Q: What does PBE0 give for the (Mg_Hf–La_Hf) defect complex in monoclinic HfO₂ (space group P2₁/c) (remark: the host may rearrange around La_Hf–Mg_Hf(+2); the host may rearrange around La_Hf(+1); the host may rearrange around Mg_Hf(+1))?
A: The binding energy of the complex (positive if bound) for (La_Hf–Mg_Hf) (q = +2) formed from La_Hf (q = +1) + Mg_Hf (q = +1) is 0.48 eV.